## initially clean Mo(110) after adsorption of 7.2 N atoms per nm², simulation cell with a 0.84 nm² cross-section parallel to the surface
r2SCAN+rVV10 results
number of broken back bonds in the cell: 0.0

## surface reaction SiH3N(C(CH3)(NCH3))(CH3)(ads) → SiH2N(C(CH3)(NCH3))(CH3)(ads) + H(ads) on δ-Ni2Si(100) (Ni termination, b < a < c setting)
harmonic transition-state theory on optB88-vdW//rev-vdW-DF2 results
remark: the same calculation in rev-vdW-DF2 missed its lab check on barriers; it probably has a faster way to split
log10 of the forward rate constant in s⁻¹ (200 °C): 13.0
log10 of the forward rate constant in s⁻¹ (300 °C): 13.1
log10 of the forward rate constant in s⁻¹ (400 °C): 13.1
log10 of the backward rate constant in s⁻¹ (300 °C, per site at unit coverages): 11.9
log10 of the reaction probability per collision from the gas (300 °C): 0.0

## gaseous SiCl2(NMe2)2, name: dichlorobis(dimethylamino)silane
binary-encounter-Bethe (BEB) theory on Hartree-Fock orbitals with an ωB97M-V threshold results
remark: not checked against measurements
peak total electron-impact ionization cross section: 23.9 Å²
electron energy at the peak of the ionization cross section: 74 eV

## surface-hydroxylated α-Al2O3(0001) with bridge-bonded OH at an areal density of 15.3 nm⁻², band of the Al-O stretch of OH bonded to two Al (mixed with the bend of OH bonded to two Al; motion of the slab's own bonds; 5 modes per cell) at the reacting site before the step O-H* + O-HfCl3* → (O)2HfCl2* + HCl (earlier: HfCl4 binds at O-H and loses Cl as HCl), cell covering 1.4 square nanometres
DFT-PBEsol results
remark: not checked against measurements; less sure, as it couples to atoms that were held; rough, from few k-points
infrared intensity (per cell, summed over both in-plane directions): 930 km/mol